Calculated properties

## zircon-type bismuth vanadate
vdW-DF3-opt2 results
bulk elastic modulus: 119 GPa
lab value: BiVO4 (C2/c): bulk modulus = 150 GPa